DFT results

Formula; Symmetry; System; Method; Lowest zone-center optical phonon frequency (negative if imaginary) [cm⁻¹]
InLaO3; P6_3/mmc; at 4 GPa; DFT-PBEsol; 69.40
ZrSi2CGe2; Imm2; (100) plane strained biaxially by -1.5%; DFT (r2SCAN); 50.23